DFT results

the reaction (CH3)3CN* → CH3C(CH2)(CH3)N* + H* on Mo(110) by RPBE//rev-vdW-DF2 -> barrier height from the adsorbed reactant to the transition state 1.01 eV
CCC(C)CCHCO* fragmentation step giving CHCC(C)CC* + CO* on an Ru(10-11) slab by optB88-vdW//rev-vdW-DF2 (remark: the same calculation in rev-vdW-DF2 missed its lab check) -> barrier height from the adsorbed reactant to the transition state 0.67 eV
surface reaction CCHCHC(CH)CHC_ads → CCHCHC(C)CHC_ads + H_ads on single-crystal Rh(111) by r2SCAN+rVV10//rev-vdW-DF2 (remark: the same calculation in rev-vdW-DF2 missed its lab check; the slab's lower magnetic state isn't used) -> barrier height from the adsorbed reactant to the transition state 0.44 eV
the reaction BH2OC(CF3)(CHC(CF3)(O))* → BHOC(CF3)(CHC(CF3)(O))* + H* on Ir(111) by rev-vdW-DF2 (remark: this method missed its lab check; a bond is so stretched that an adsorbate may be little more than its pieces; the saddle has no imaginary mode on a rigid slab; the barrier may be too low, as DFT didn't follow the whole path; the barrier may be far too high, as the path may not begin at the reactant's lowest pose) -> barrier height from the adsorbed reactant to the transition state 0.33 eV